| formula | system | theory | remark | result |
|---|---|---|---|---|
| In-Ga-O in the amorphous phase (In:Ga at. ratio 1:5) | O atom (neighbours Ga at 1.85 Å (which has 4 O), Ga at 1.88 Å (4 O), In at 2.12 Å (6 O); 2.48 Å from the defect) at an O vacancy (charge +1; the missing O was bonded to 1 In and 2 Ga; nearest metals In at 2.0 Å, Ga at 2.0 Å, Ga at 3.1 Å, Ga at 3.1 Å and Ga at 3.5 Å) | LAK on r2SCAN geometries | a learned potential made the glass; this form is never the stable one in HSE06 | l = 0 component of the spin population in the atom's PAW augmentation sphere 0.005 electrons; l = 1 projected spin population in the atom's PAW augmentation sphere 0.047 electrons |
| In-Ga-O in the amorphous phase (In:Ga at. ratio 3:1) | In atom (neighbours O at 2.06, 2.13, 2.16, 2.20, 2.30 and 2.32 Å; nearest metal Ga at 3.04 Å; 4.37 Å from the defect) at an O vacancy (charge +1; the missing O was bonded to 1 In and 2 Ga; nearest metals Ga at 1.7 Å, In at 2.1 Å, Ga at 2.4 Å, Ga at 2.7 Å and Ga at 3.5 Å) | HSE06 on r2SCAN geometries | a learned potential made the glass; this form is never the stable one in HSE06 | l = 0 component of the spin population in the atom's PAW augmentation sphere 0.003 electrons; l = 1 projected spin population in the atom's PAW augmentation sphere 0.000 electrons; d-orbital spin population in the atom's PAW sphere 0.000 electrons |
| amorphous phase of In-Ga-Zn-O with 5:1:3 cation stoichiometry | In atom (neighbours O at 2.11, 2.17, 2.17, 2.18, 2.29 and 2.32 Å; nearest metal Zn at 3.25 Å; 5.1 Å from the defect) at an O vacancy (charge +1; the missing O was bonded to 3 In and 1 Zn; nearest metals In at 1.9 Å, In at 2.1 Å, In at 2.7 Å, Zn at 2.7 Å and In at 3.6 Å) | HSE06 on r2SCAN geometries | a learned potential made the glass; it may ionize in a larger cell; this form is never the stable one in HSE06 | l = 0 component of the spin population in the atom's PAW augmentation sphere 0.003 electrons; l = 1 projected spin population in the atom's PAW augmentation sphere 0.001 electrons; d-orbital spin population in the atom's PAW sphere 0.001 electrons |
| In-Ga-O in the amorphous phase (In:Ga at. ratio 1:1) | In atom (neighbours O at 2.05, 2.09, 2.12 and 2.17 Å; nearest metal Ga at 3.00 Å; 2.14 Å from the defect) with the most spin in its sphere at an O vacancy (charge +1; the missing O was bonded to 3 In and 1 Ga; nearest metals Ga at 2.1 Å, In at 2.1 Å, In at 2.3 Å, In at 2.5 Å and Ga at 3.3 Å) | r2SCAN | a learned potential made the glass; this form is never the stable one in HSE06 | l = 0 component of the spin population in the atom's PAW augmentation sphere 0.073 electrons; l = 1 projected spin population in the atom's PAW augmentation sphere 0.068 electrons; d-orbital spin population in the atom's PAW sphere 0.008 electrons |